1. HfZr3N4 (hafnium zirconium nitride) (space group Pmmm, #47): HSE06 (remark: doubtful: it includes the strain energy of another functional's geometry) formation energy -1.83 eV/atom
2. MgCu2GeTe4 (space group I-42m), +4.5% biaxial strain in the (001) plane: r2SCAN strain normal to the (001) plane -5.589 %
3. B3 In1 N4 (space group P-43m, #215): r2SCAN formation energy -0.27 eV/atom
4. Ag5 Br1 I4 (space group I4/mmm, #139): r2SCAN (remark: doubtful) electron effective mass 0.32 m_e
5. Ga2Ge2TeS (space group P2/m): LDA energy of mixing from GaGeTe and GaGeS in the R-3m structure 0.971 meV/atom
6. SrPtZn2Ga intermetallic (space group Imm2, #44): PET-MAD-S 1.6 (machine-learned potential) shear modulus (Hill average) 23.77 GPa, Young's modulus (Hill average) 63.84 GPa, Poisson's ratio (Hill average) 0.343, longitudinal speed of sound in a polycrystal 3.536 km/s, transverse speed of sound in a polycrystal 1.729 km/s, elastic Debye temperature 212.4 K
7. zinc zirconate (ZnZrO3) (space group R-3, #148), in the unit cell of ZnTiO3: PBE0 calculated band gap 6.30 eV
8. AgCuAl2Te4 (silver copper aluminum telluride) (space group I-4, #82), +2% (100) biaxial strain: optB88-vdW calculated smallest direct gap 0.917 eV